{"compound": "TaW2Al8", "space_group": "C2/m", "method": "DFT (r2SCAN)", "spin polarization of the current (negative for minority spin) [%]": 0.0, "lowest plasma frequency ωp along any direction [eV]": 1.65, "largest principal plasma frequency [eV]": 2.13, "resistivity–MFP product [10⁻¹⁶ Ω m²]": 30.7, "best-axis resistivity scaling figure of merit ρ0 × λ [10⁻¹⁶ Ω m²]": 27.0, "ρλ figure of merit along the least favorable axis [10⁻¹⁶ Ω m²]": 41.1}
{"compound": "LuAuIn", "space_group": "P-6m2", "method": "DFT (r2SCAN)", "magnetic moment [Bohr magnetons per atom]": 0.00}